Computed values

PBE0-D3(BJ) predicts that the gas-phase reaction Rh(CH2CHCHCH2)Cp → RhCp + CH2CHCHCH2 (remark: not checked against measurements) has a molar reaction enthalpy at 298 K of 325.1 kJ/mol and an entropy change on reaction at a temperature of 298 K and a pressure of 1 bar of 201 J/(mol K).